DFT results

La₄AlSn₈ [Pmm2] / DFT-r2SCAN / La 5d contribution to N(EF) in states per eV per La atom: 0.40 / La 4f contribution to N(EF) in states per eV per La atom: 0.077 / Al 3p contribution to N(EF) in states per eV per Al atom: 0.13 / Sn 5s contribution to N(EF) in states per eV per Sn atom: 0.031 / Sn 5p contribution to N(EF) in states per eV per Sn atom: 0.24
YPt₄In [F4̄3m] / DFT-r2SCAN / Y 4d contribution to N(EF) in states per eV per Y atom: 0.34 / Pt 5d contribution to N(EF) in states per eV per Pt atom: 0.45 / In 5s contribution to N(EF) in states per eV per In atom: 0.056 / In 5p contribution to N(EF) in states per eV per In atom: 0.65
Rh₂Pd [P3̄m1] / DFT-r2SCAN / Rh 4d contribution to N(EF) in states per eV per Rh atom: 1.73 / Pd 4d contribution to N(EF) in states per eV per Pd atom: 1.22
Nb2Co2Ga [Immm] / DFT-r2SCAN / Nb 4d contribution to N(EF) in states per eV per Nb atom: 0.92 / Co 3d contribution to N(EF) in states per eV per Co atom: 0.84 / Ga 4s contribution to N(EF) in states per eV per Ga atom: 0.039 / Ga 4p contribution to N(EF) in states per eV per Ga atom: 0.50
Hf2AuZn16 [R3m] / DFT-r2SCAN / Hf 5d contribution to N(EF) in states per eV per Hf atom: 0.83 / Au 5d contribution to N(EF) in states per eV per Au atom: 0.039 / Zn 3d contribution to N(EF) in states per eV per Zn atom: 0.006
HfZr₃C₃N [R3m] / DFT-r2SCAN / Hf 5d contribution to N(EF) in states per eV per Hf atom: 0.15 / Zr 4d contribution to N(EF) in states per eV per Zr atom: 0.20 / C 2p contribution to N(EF) in states per eV per C atom: 0.10 / N 2p contribution to N(EF) in states per eV per N atom: 0.071
MgPd₁₅Sb₄ [P4/mmm] / DFT-r2SCAN / Pd 4d contribution to N(EF) in states per eV per Pd atom: 0.30 / Sb 5s contribution to N(EF) in states per eV per Sb atom: 0.042 / Sb 5p contribution to N(EF) in states per eV per Sb atom: 0.56
WRuIr₂ [Ama2] / DFT-r2SCAN / W 5d contribution to N(EF) in states per eV per W atom: 0.24 / Ru 4d contribution to N(EF) in states per eV per Ru atom: 0.45 / Ir 5d contribution to N(EF) in states per eV per Ir atom: 0.36
PdPt2Ag6 [C2/m] / DFT-r2SCAN / Pd 4d contribution to N(EF) in states per eV per Pd atom: 0.22 / Pt 5d contribution to N(EF) in states per eV per Pt atom: 0.59 / Ag 4d contribution to N(EF) in states per eV per Ag atom: 0.047
Ca2Zn15Al2 [R-3m] / DFT-r2SCAN / Ca 3d contribution to N(EF) in states per eV per Ca atom: 0.45 / Zn 3d contribution to N(EF) in states per eV per Zn atom: 0.006 / Al 3p contribution to N(EF) in states per eV per Al atom: 0.24
Ti₂MnIr₂AuGa₂ [Pmm2] / DFT-r2SCAN / Ti 3d contribution to N(EF) in states per eV per Ti atom: 0.33 / Mn 3d contribution to N(EF) in states per eV per Mn atom: 0.34 / Ir 5d contribution to N(EF) in states per eV per Ir atom: 0.21 / Au 5d contribution to N(EF) in states per eV per Au atom: 0.078 / Ga 4s contribution to N(EF) in states per eV per Ga atom: 0.009 / Ga 4p contribution to N(EF) in states per eV per Ga atom: 0.11
Ba2FeInO6 [Fm-3m] / r²SCAN+U / Ba 5d contribution to N(EF) in states per eV per Ba atom: 0.017 / Fe 3d contribution to N(EF) in states per eV per Fe atom: 0.069 / In 5s contribution to N(EF) in states per eV per In atom: 0.016 / In 5p contribution to N(EF) in states per eV per In atom: 0.008 / O 2p contribution to N(EF) in states per eV per O atom: 0.36
Sr₄Mg₃Ag₂ [C2/m] / DFT-r2SCAN / Sr 4d contribution to N(EF) in states per eV per Sr atom: 0.96 / Ag 4d contribution to N(EF) in states per eV per Ag atom: 0.034
Ti₃Pd₄Al [Pmma] / DFT-r2SCAN / Ti 3d contribution to N(EF) in states per eV per Ti atom: 1.33 / Pd 4d contribution to N(EF) in states per eV per Pd atom: 0.27 / Al 3p contribution to N(EF) in states per eV per Al atom: 0.32
Ti4AuGeN2 [P-6m2] / DFT-r2SCAN / Ti 3d contribution to N(EF) in states per eV per Ti atom: 0.66 / Au 5d contribution to N(EF) in states per eV per Au atom: 0.17 / Ge 4s contribution to N(EF) in states per eV per Ge atom: 0.015 / Ge 4p contribution to N(EF) in states per eV per Ge atom: 0.18 / N 2p contribution to N(EF) in states per eV per N atom: 0.046
AgIn₆Bi₂ [P2₁/c] / r²SCAN+rVV10 / Ag 4d contribution to N(EF) in states per eV per Ag atom: 0.063 / In 5s contribution to N(EF) in states per eV per In atom: 0.14 / In 5p contribution to N(EF) in states per eV per In atom: 0.31 / Bi 6s contribution to N(EF) in states per eV per Bi atom: 0.049 / Bi 6p contribution to N(EF) in states per eV per Bi atom: 0.51
Rb₃Ce₃GeS₈ [R3̄m] / r²SCAN+rVV10 / Ce 5d contribution to N(EF) in states per eV per Ce atom: 0.007 / Ce 4f contribution to N(EF) in states per eV per Ce atom: 4.57 / Ge 4s contribution to N(EF) in states per eV per Ge atom: 0.004 / Ge 4p contribution to N(EF) in states per eV per Ge atom: 0.002 / S 3p contribution to N(EF) in states per eV per S atom: 0.005
CsRb2PuI8 [P2/m] / r²SCAN+U / Pu 6d contribution to N(EF) in states per eV per Pu atom: 0.001 / Pu 5f contribution to N(EF) in states per eV per Pu atom: 2.46 / I 5p contribution to N(EF) in states per eV per I atom: 0.11
Ni₈Al₂As [Immm] / DFT-r2SCAN / Ni 3d contribution to N(EF) in states per eV per Ni atom: 0.60 / Al 3p contribution to N(EF) in states per eV per Al atom: 0.28 / As 4s contribution to N(EF) in states per eV per As atom: 0.028 / As 4p contribution to N(EF) in states per eV per As atom: 0.29
La₂Cu₃AuGe₄ [P4̄m2] / DFT-r2SCAN / La 5d contribution to N(EF) in states per eV per La atom: 0.41 / La 4f contribution to N(EF) in states per eV per La atom: 0.091 / Cu 3d contribution to N(EF) in states per eV per Cu atom: 0.13 / Au 5d contribution to N(EF) in states per eV per Au atom: 0.13 / Ge 4s contribution to N(EF) in states per eV per Ge atom: 0.032 / Ge 4p contribution to N(EF) in states per eV per Ge atom: 0.35
EuRuB₄ [Pbam] / DFT-r2SCAN / Eu 5d contribution to N(EF) in states per eV per Eu atom: 0.11 / Eu 4f contribution to N(EF) in states per eV per Eu atom: 1.51 / Ru 4d contribution to N(EF) in states per eV per Ru atom: 0.54 / B 2p contribution to N(EF) in states per eV per B atom: 0.091
Hf3CrAl3Ge2 [P-62m] / DFT-r2SCAN / Hf 5d contribution to N(EF) in states per eV per Hf atom: 1.29 / Cr 3d contribution to N(EF) in states per eV per Cr atom: 1.01 / Al 3p contribution to N(EF) in states per eV per Al atom: 0.14 / Ge 4s contribution to N(EF) in states per eV per Ge atom: 0.009 / Ge 4p contribution to N(EF) in states per eV per Ge atom: 0.14
Y₆Bi₂SbSe₃ [C2/m] / r²SCAN+rVV10 / Y 4d contribution to N(EF) in states per eV per Y atom: 0.65 / Bi 6s contribution to N(EF) in states per eV per Bi atom: 0.005 / Bi 6p contribution to N(EF) in states per eV per Bi atom: 0.14 / Sb 5s contribution to N(EF) in states per eV per Sb atom: 0.005 / Sb 5p contribution to N(EF) in states per eV per Sb atom: 0.11 / Se 4p contribution to N(EF) in states per eV per Se atom: 0.061
DyHg₃ [P6₃/mmc] / DFT-r2SCAN / Dy 5d contribution to N(EF) in states per eV per Dy atom: 1.03 / Hg 5d contribution to N(EF) in states per eV per Hg atom: 0.020
Ag₂Zn₂Sn [P4/mbm] / DFT-r2SCAN / Ag 4d contribution to N(EF) in states per eV per Ag atom: 0.045 / Zn 3d contribution to N(EF) in states per eV per Zn atom: 0.005 / Sn 5s contribution to N(EF) in states per eV per Sn atom: 0.094 / Sn 5p contribution to N(EF) in states per eV per Sn atom: 0.41
GdNiAl [P-62m] / DFT-r2SCAN / Gd 5d contribution to N(EF) in states per eV per Gd atom: 0.66 / Gd 4f contribution to N(EF) in states per eV per Gd atom: 0.041 / Ni 3d contribution to N(EF) in states per eV per Ni atom: 0.43 / Al 3p contribution to N(EF) in states per eV per Al atom: 0.52
Sc₃P [Cmcm] / DFT-r2SCAN / Sc 3d contribution to N(EF) in states per eV per Sc atom: 0.84 / P 3p contribution to N(EF) in states per eV per P atom: 0.078
WMo2MnB4 [Amm2] / DFT-r2SCAN / W 5d contribution to N(EF) in states per eV per W atom: 0.60 / Mo 4d contribution to N(EF) in states per eV per Mo atom: 0.63 / Mn 3d contribution to N(EF) in states per eV per Mn atom: 0.62 / B 2p contribution to N(EF) in states per eV per B atom: 0.095
MgMoRu₂ [Fm3̄m] / DFT-r2SCAN / Mo 4d contribution to N(EF) in states per eV per Mo atom: 0.23 / Ru 4d contribution to N(EF) in states per eV per Ru atom: 0.14
RhPt3Si4 [Pm] / DFT-r2SCAN / Rh 4d contribution to N(EF) in states per eV per Rh atom: 0.30 / Pt 5d contribution to N(EF) in states per eV per Pt atom: 0.19 / Si 3p contribution to N(EF) in states per eV per Si atom: 0.15
CaPdAs [Pnma] / DFT-r2SCAN / Ca 3d contribution to N(EF) in states per eV per Ca atom: 0.27 / Pd 4d contribution to N(EF) in states per eV per Pd atom: 0.43 / As 4s contribution to N(EF) in states per eV per As atom: 0.026 / As 4p contribution to N(EF) in states per eV per As atom: 0.60
Sc₅IrAu₂ [Pbam] / DFT-r2SCAN / Sc 3d contribution to N(EF) in states per eV per Sc atom: 0.85 / Ir 5d contribution to N(EF) in states per eV per Ir atom: 0.11 / Au 5d contribution to N(EF) in states per eV per Au atom: 0.085